{"formula": "CuPd", "sg": "Pm-3m, no. 221", "case": "shear plane (110), shear direction [1-11], remaining stresses zero", "xc": "r2SCAN", "remark": "so low a stress is rough, and there may be a later peak; past the first instability in r2SCAN", "true shear stress at a shear strain of 12.2% [GPa]": 1.34, "true shear stress at a shear strain of 14% [GPa]": 0.91}
{"formula": "reaction Cu(P(CH3)3)(acac)* → Cu(CH3C(O)CHC(CH2)O)(P(CH3)3)* + H* on Al-terminated θ-CuAl2(001) precovered with 5.5 C2H5 per nm²", "case": "1.83 nm² cell, acac: acetylacetonate", "xc": "r2SCAN+rVV10//rev-vdW-DF2", "remark": "the same calculation in rev-vdW-DF2 missed its lab check on clean surfaces' barriers; the surface itself rearranges; the layer rearranges into a higher form than its reference, and a lower one may exist", "E_a,app (from the gas-phase reactant) [eV]": 0.22}
{"formula": "In-Ga-Zn oxide (amorphous, 3:2:1 metal atomic ratio)", "case": "In atom (bonded to 5 O at 2.08 to 2.27 Å), pristine, quenched model 5", "xc": "LAK on r2SCAN geometries", "remark": "such values missed their lab check, which had only other elements; a learned potential made the glass", "QCC C_Q for In-115 [MHz]": 283}
{"formula": "dissociation step *Ru(CO)3 → *Ru(CO)2 + *CO on the (110) facet of RuAl terminated by both Al and Ru", "xc": "optB88-vdW//rev-vdW-DF2", "remark": "the same calculation in rev-vdW-DF2 missed its lab check", "activation energy from the adsorbed reactant [eV]": 0.06}
{"formula": "amorphous oxide of Ga and Zn in the atomic ratio 5:1", "case": "Ga atom (bonded to 4 O; 3.95 Å from the defect) at interstitial H (charge -1; as a hydroxyl; nearest metals Ga at 2.3 Å, Ga at 2.4 Å, Ga at 2.6 Å, Ga at 2.7 Å and Zn at 3.1 Å)", "xc": "r2SCAN", "remark": "such values missed their lab check; a learned potential made the glass; metals trap two of the electrons", "⁷¹Ga quadrupolar coupling constant C_Q [MHz]": 13.0, "electric-field-gradient (EFG) asymmetry η": 0.80}
{"formula": "Si,Sn co-doped antipolar orthorhombic Pbca HfO2 with 6.25% Si and 6.25% Sn on the cation sites", "case": "cell and ions relaxed to zero stress, single Hf28Si2Sn2O64 SQS cell", "xc": "r2SCAN+rVV10", "mean Si charge state from Bader partitioning, positive for electron loss [e]": 3.27, "mean Hf charge state from Bader partitioning, positive for electron loss [e]": 2.73, "mean Sn charge state from Bader partitioning, positive for electron loss [e]": 2.60, "mean O charge state from Bader partitioning, positive for electron loss [e]": -1.38}
{"formula": "diffusion of C along the (11-22)[1-100] symmetric tilt GB in hcp Ru", "xc": "RPBE", "remark": "the same calculation in r2SCAN missed its lab check", "diffusion barrier of interstitial C along [1-100] [eV]": 1.74, "diffusion barrier of interstitial C along [11-2-3] [eV]": 1.49}
{"formula": "Cl interstitial in amorphous In-Ga-Zn-O (In:Ga:Zn = 5:1:6)", "case": "at a site where it rests at charge -1 as a chloride ion, with Cl bonded to Zn at 2.45 Å, Zn at 2.53 Å, In at 2.63 Å, In at 2.75 Å, Fermi level at the conduction band minimum, against ½Cl2", "xc": "DD-PBE0", "remark": "a learned potential made the glass; not checked against measurements; one site in one model", "ΔE_f (charge -1) [eV]": -0.41}
{"formula": "GeO2 on (001)-oriented Ge", "case": "O atom (bonded to 2 Ge at 1.74 to 1.77 Å with an angle of 129°; 4.2 Å from the defect's centre; at the interface) at a Ge dangling bond (backed by three Ge) (charge -1; 1.1 Å into the Ge from the interface) in a stack", "xc": "HSE06 ΔSCF", "remark": "atoms' shifts narrowly missed their lab check; one small model of the interface", "ΔE_B(O 1s) relative to the same atom in the defect-free system [eV]": -0.28}
{"formula": "In-Ga-Zn oxide (amorphous, 1:4:1 metal atomic ratio)", "case": "O atom (bonded to 1 Ga and 3 Zn; to 1 Ga and 2 Zn without the defect; 3.71 Å from the defect) at interstitial H (charge +1; as a hydroxyl; nearest metals Ga at 2.4 Å, Ga at 2.4 Å, Zn at 2.4 Å, Ga at 2.8 Å and Zn at 3.1 Å)", "xc": "r2SCAN", "remark": "such values missed their lab check; a learned potential made the glass", "¹⁷O NMR quadrupolar coupling parameter C_Q [MHz]": -2.28, "electric-field-gradient (EFG) asymmetry η": 0.18}
{"formula": "InGaZnO4", "sg": "P2/m, no. 10", "case": "Li(Zn)–Li(Zn) pair, cation-ordered cell, M = 1 μB at charge -1, M = 0 μB at charge -2", "xc": "r2SCAN", "remark": "the pair isn't bound at some charges; this method missed its lab check", "(1-/2-) charge transition level above the VBM [eV]": 0.37, "(1-/2-) charge transition level below the CBM [eV]": 1.42}
{"formula": "bare tetragonal SrTiO3(001), SrO-ended", "case": "etch step ClF3(g) → ClF2 (on 3 Sr) + F (on 2 Sr) (ClF3 breaking its Cl-F bond), 1.21 nm² cell", "xc": "r2SCAN+rVV10", "remark": "not checked against measurements; a spin crossing wasn't calculated; no saddle was found", "activation energy from the initial state [eV]": 0.00}
{"formula": "the aqueous oxidation of the Ge-Si bond of GeH(SiH3)(OH)-SiH3 (a cluster model of SiGe) by H2O2 with NH3", "case": "3 further explicit waters, etchant at 1 mol/L, its parts already together, multistep oxidation", "xc": "ωB97M-V/SMD//B3LYP-D4", "remark": "this method missed its lab check; the change with temperature is unreliable; ωB97M-V's barriers for Ge and SiGe are far above those from measured etch rates", "maximum Gibbs energy rise from the reactants or any minimum to a later transition state at 80 °C [kJ mol⁻¹]": 76.6, "log10(k_Eyring/s⁻¹) per bond at 80 °C with 1 mol/L pre-associated etchant": 1.5}
{"formula": "wurtzite GaN", "case": "Be(Ga)–V(Ga) pair, total spin moment of 3 μB in the -1 charge state and 2 μB in the -2 charge state, with a metastable structure in the -2 charge state", "xc": "DD-r2SCAN + one-dimensional multiphonon theory with HSE06 coupling", "remark": "the spin is unsure; the carrier changes its orbital on the way; from an extrapolated curve; such values missed their lab check badly, and real capture can be far faster", "electron-capture cross section of the -1 charge state at 300 K, direct multiphonon process [cm²]": 1.5e-24}
{"formula": "a-Si2N2O with coverages of 1.7 nm⁻² for NH2, 3.4 nm⁻² for OH and 3.4 nm⁻² for NH", "case": "etch step (*N)(*O)2Si(OH) + H2O(g) → (*N)(*O)Si(OH)2 + *OH (H2O breaking the Si-O back bond), reaction site: Si, initial bonds to O: 1.62, 1.63 and 1.63 Å, to N: 1.71 Å, bond broken: 1.63 Å, cell area: 1.18 nm²", "xc": "RPBE//r2SCAN+rVV10", "remark": "r2SCAN+rVV10 missed its lab check on barriers; a higher saddle may lie on the way; its edge-sharing tetrahedra may be unusually reactive; one patch of a glass that a learned potential made; one site of one small amorphous model; the surface is metastable, as it has a lower form", "barrier height ΔE‡ above the adsorbed pre-reaction complex [eV]": 1.76, "transition state energy E_TS referenced to the free reactants [eV]": 1.33, "activation energy of the reverse reaction [eV]": 0.54}
{"formula": "TiN(100) slab, bare before N was replaced by 2 O at 2.8 per nm²", "case": "recoil ejection of TiO3 from the surface, outward-normal kick to the whole TiO3 group incl. shared ligands, 3 Ti-N and 8 O-Ti bonds to the surface, Ti 1.64 Å below the highest atom, 0.71 nm² cell, 0 K, one trajectory, 19.26 eV recoil", "xc": "r2SCAN molecular dynamics", "PE gain (t = 98.7 fs) [eV]": 15.30, "PE gain (t = 127.68 fs) [eV]": 16.70, "PE gain (t = 161.36 fs) [eV]": 16.66}
{"formula": "β-Si3N4", "case": "Ir(Si) center, charge -1, spin 1, about Cs symmetry, nucleus: N with 3 Si at 1.71 to 1.75 Å, 4.51 Å from the atom with the most spin, mean of 2 alike", "xc": "r2SCAN on HSE06 geometries", "remark": "the ground state is unsure", "¹⁴N nuclear quadrupole coupling constant [MHz]": -2.27, "net unpaired spin inside the atomic Voronoi polyhedron [electrons]": 0.014}
{"formula": "monoclinic HfO2", "sg": "P21/c", "case": "interstitial F, charge -1, no free-carrier scattering, averaged over directions", "xc": "r2SCAN + T-matrix and Boltzmann transport", "remark": "this method missed its lab check on dopants that give free carriers; the defect's scattering is probably a little low; the host's anharmonic force constants fit less well than usual", "concentration of defects at which the phonon thermal conductivity at 300 K falls by 10% [per cm³]": 3.8e+19, "concentration of defects at which the phonon thermal conductivity at 300 K falls by 50% [per cm³]": 6.1e+20}
{"formula": "dehydrated a-SiO2 (strained, exposed Si sites, 1.4 free OH nm⁻²)", "case": "surface O atom (bonded to 2 Si, and to Zr of the adsorbate; 0.6 Å below the adsorbate-free surface's top heavy atom) beside intact adsorbed Zr(NEtMe)4, surface coverage 0.69 nm⁻²", "xc": "r2SCAN ΔSCF on r2SCAN+rVV10 geometries", "remark": "its lab check passed, but had no case like this; one small patch, and a learned potential made the glass; the surface is metastable, as it has a lower form; at best metastable, as a reacted form is lower", "binding energy E_b of the oxygen 1s level with respect to the vacuum level of the surface without adsorbates (calibrated to one measured line) [eV]": 536.99, "O 1s core-level shift with respect to the substrate line [eV]": -1.18, "O 1s XPS shift due to initial-state effects, measured from the substrate's own peak [eV]": -0.37, "final-state contribution to the O 1s core-level shift relative to the substrate peak [eV]": -0.81}
{"formula": "amorphous oxide of In and Zn in the atomic ratio 1:5", "case": "O atom (bonded to 3 In and 1 Zn; 3.20 Å from the defect) at an O vacancy (charge 0; the missing O was bonded to 1 In and 3 Zn; nearest metals Zn at 1.7 Å, Zn at 1.7 Å, Zn at 1.7 Å, In at 2.5 Å and In at 3.4 Å)", "xc": "r2SCAN", "remark": "such values missed their lab check; a learned potential made the glass", "¹⁷O NMR quadrupolar coupling parameter C_Q [MHz]": 3.02, "electric-field-gradient (EFG) asymmetry η": 0.43}
{"formula": "gas-phase reaction Ti(N(CH3)2)4 + Si(NH2)4 → Ti(N(CH3)2)3(NH2) + Si(NH2)3(N(CH3)2)", "case": "second reactant: a molecular model of an amino group; surface modeled: silicon nitride", "xc": "PW6B95-D3(BJ)//ωB97X-D3(BJ)", "remark": "not checked against measurements", "enthalpy of reaction at 298 K [kJ mol⁻¹]": 15.1}
{"formula": "PbSe(110) slab", "sg": "Fm-3m, no. 225", "case": "bulk cleaved between layers separated by 2.18 Å, 17.5 Å slab with Pb and Se in each outermost layer, after relaxation in the 1×1 cell, Pb lying 1.92 Å inward of the outermost atom", "xc": "r2SCAN", "vertical shift from the bulk lattice site (positive towards the vacuum) [Å]": 0.16, "lateral displacement relative to the bulk-terminated position [Å]": 0.09, "Bader effective charge Q [e]": 0.93, "shortest Pb-Se interatomic distance [Å]": 2.912}
{"formula": "bixbyite In2O3", "case": "B(In) center, In site with C2 symmetry, charge state +2, B relaxed off-site", "xc": "HSE06", "distance r(B–O) to the nearest O (counting atoms neighbouring B or its initial position) [Å]": 1.45, "B–O stretching force constant for the nearest O among the neighbors of B and of its initial site [eV/Å²]": 13.7, "boron–oxygen separation (2nd closest O atom neighbouring B or its initial position) [Å]": 1.49, "spring constant for stretching between boron and the 2nd closest oxygen atom adjacent to it or to its initial position [eV/Å²]": 11.6, "boron–oxygen separation (3rd closest O atom neighbouring B or its initial position) [Å]": 1.51, "B–O stretching force constant for the 3rd nearest O among the neighbors of B and of its initial site [eV/Å²]": 6.4}
{"formula": "amorphous oxide of Ga and Zn in the atomic ratio 2:1", "case": "O atom (of a hydroxyl; neighbours Ga at 1.84 Å (which has 4 O), Zn at 2.00 Å (4 O); H at 0.973 Å; 0.97 Å from the defect) at interstitial H (charge +1; as a hydroxyl; nearest metals Ga at 2.5 Å, Zn at 2.6 Å, Ga at 3.2 Å, Zn at 3.3 Å and Ga at 3.3 Å)", "xc": "HSE06 ΔSCF on r2SCAN geometries", "remark": "a learned potential made the glass; includes a lasting rearrangement of the glass; without the cell's charged background, about 0.2 eV higher per unit of positive charge", "oxygen 1s core-level binding energy minus its mean value in the film without defects [eV]": 1.52}
{"formula": "aqueous reaction between SiF2(NH2)(N(SiH3)2) and H2O2 yielding SiF2(NH2)(OOH) plus SiH3(NHSiH3)", "case": "in pure water, 1 M undissociated molecules, continuum solvation only", "xc": "ωB97M-V/SMD//B3LYP-D4", "remark": "checked against only a few measurements", "Δ_rG(25 °C) [kJ mol⁻¹]": -10.6, "reaction electronic energy [kJ mol⁻¹]": 0.8}
{"formula": "clean Pt(111)", "case": "ordered monolayer of the alcohol C10H5F17O (R-OH → RO* + ½ H2, R = 1H,1H,2H,2H-perfluorodecyl), molecular coverage 3.75 nm⁻², 1 per periodic cell", "xc": "optB88-vdW on rev-vdW-DF2 geometries", "remark": "this kind of calculation missed its lab check; such changes were mostly too negative; noisy by about 0.05 eV", "work function shift relative to the uncoated surface [eV]": 0.31}
{"formula": "4H-SiC(0001) with one H on each top Si atom, after adsorbing 12.2 H per nm²", "case": "removal of one surface atom as SiH4(g), surface unit cell of 0.98 nm²", "xc": "RPBE//r2SCAN+rVV10", "remark": "not checked against measurements; a rebuilt layer, which a real surface needn't reach; an upper bound; on the hexagonally stacked one of this polytype's two terraces", "lowest removal energy found among the sites, with any ligands supplied by the surface [eV]": 0.05}
{"formula": "reaction Rh(EtCp)(chd)* + O* → Rh(cyclo[CH2CHCHCHCHCH])(EtCp)* + OH* on Rh(111) precovered with 7.6 O per nm²", "case": "1.57 nm² cell, chd: 1,3-cyclohexadiene", "xc": "optB88-vdW//rev-vdW-DF2", "remark": "the same calculation in rev-vdW-DF2 missed its lab check on clean surfaces' barriers; the layer has a lower arrangement that the search missed; the search may have missed a lower arrangement of the layer; it binds differently on the clean surface; the clean surface's cell may differ in width", "transition-state energy relative to that on the clean surface, both referenced to the gas phase [eV]": 0.35}
{"formula": "AbC AbC-stacked HfSSe/SnS2 heterobilayer with HfSSe on top, ordered S-Hf-Se from the bottom", "case": "stacking order: bottom → top, anions: uppercase, in-plane lattices: strained to match", "xc": "HSE06 on r2SCAN+rVV10 geometries", "remark": "not checked against measurements", "calculated bandgap [eV]": 1.29}
{"formula": "hydroxylated α-Al2O3(0001) with a bridging OH density of 15.3 nm⁻²", "case": "band of the bend of OH bonded to two Al and Ru (the 2nd highest in wavenumber of 3 such; one mode per cell) at the reacting site after the step O-H* + Ru(EtCp)2 → O-Ru(EtCp)* + EtCpH, 1.4 nm² supercell", "xc": "PBEsol", "remark": "not checked against measurements; the product may have lower forms", "IR intensity per cell with the field normal to the surface [km/mol]": 25}
{"formula": "first transition state in the aqueous oxidation of the Si-Si bond of Si(OH)3-SiH(SiH3)2 (a cluster model of silicon) by peracetic acid", "case": "3 further explicit waters, etchant at 1 mol/L, multistep oxidation; at this point: Si-O forms and H transfer", "xc": "B3LYP-D4/C-PCM", "Si–Si(leaving group) distance [Å]": 2.342, "magnitude of the imaginary vibrational frequency [cm-1]": 514, "Si-O distance (forming bond) [Å]": 2.149, "entering group–reaction centre–leaving group angle [degrees]": 86}
{"formula": "MoO2(acac)2 adsorbed on Mo(110) precovered with 4.6 O per nm²", "case": "1.75 nm² cell, acac: acetylacetonate", "xc": "r2SCAN+rVV10//rev-vdW-DF2", "remark": "the same calculation in rev-vdW-DF2 missed its lab check on clean surfaces", "binding energy to the surface (negative if bound) [eV]": -6.15}